{"compound": "La5Au2", "space_group": "C2/c", "system": "(001) surface, ending in La over Au", "method": "r²SCAN", "out-of-plane displacement of outer lanthanum atoms (positive away from the slab centre) [Å]": -0.35}
{"compound": "Pd2YbGe2", "space_group": "No. 139", "system": "(101) facet, terminated by a half-occupied layer of Yb over Pd", "method": "r²SCAN", "surface energy σ [J/m2]": 1.17}
{"compound": "C19H20O", "space_group": "No. 36", "method": "r2SCAN+rVV10", "computed E_gap [eV]": 3.70}
{"compound": "Zn2MgS3", "space_group": "No. 44", "system": "vacancy on the magnesium sublattice (VMg)", "method": "r2SCAN with HSE06 band edges", "(-2/-1) thermodynamic transition level above the valence band edge [eV]": 1.68, "(-2/-1) thermodynamic transition level below the conduction band edge [eV]": 2.01}